Computed values

According to r2SCAN+rVV10, LaPdIn intermetallic (P-62m, No. 189) has a bulk modulus of 84 GPa.

At the GGA-PBEsol level, Ho3Y intermetallic (P6_3/mmc, No. 194) shows a bulk modulus of 43 GPa.